| formula | space group | theory | remark | result |
|---|---|---|---|---|
| triclinic C6H8Al2O4 | No. 2 | LC-ωPBE | - | calculated smallest direct gap 9.782 eV |
| hexagonal InAs | No. 187 | rev-vdW-DF2 | doubtful | ⟨vF⟩ 9.022 10⁵ m/s |
| CoNi7Si2Ge2 | Pm | r2SCAN meta-GGA | - | shortest Ge–X distance (X in the first shell) 2.328 angstrom; longest Ge–neighbour distance in the first coordination sphere 2.773 angstrom |
| V3FeCo4 | I4/mmm | MACE-MPA-0 (machine-learned potential) | - | Debye temperature from elastic constants 400.0 K |